First-principles data

Ga2AsSb at +0.5% strain
functional: golden rule with model ε(q) on k·p from HSE with spin-orbit coupling, exact exchange interpolated by composition
log10 of the direct electron Auger coefficient Cn: -30.50 cm⁶/s
log10 of the direct hole Auger coefficient Cp: -28.16 cm⁶/s